Computed values

Q: What does r²SCAN+rVV10 give for ZrTaB₄ in #191 ((2+2) SL)?
A: The theoretical band-gap energy is 0.00 eV.